Computed values

DFT-r2SCAN gives a Ga atom (neighbours O at 1.83, 1.84, 2.00 and 2.18 Å; H at 1.63 Å; nearest metal Ga at 2.93 Å; 1.63 Å from the defect) at an O vacancy holding two H (charge 0; as two H on metals; the missing O was bonded to 2 Ga and 1 Zn; nearest metals Zn at 1.7 Å, Ga at 2.3 Å, Ga at 2.3 Å, Zn at 3.4 Å and Ga at 3.4 Å) in a-Ga-Zn-O (cation ratio Ga:Zn = 1:2) (remark: not checked against measurements; a learned potential made the glass; with the core hole its sign may differ) an initial-state Ga 1s binding-energy shift (relative to its element's mean in the defect-free film) of 0.31 eV and an initial-state Ga 1s binding-energy shift (relative to the same atom without the defect) of 0.11 eV.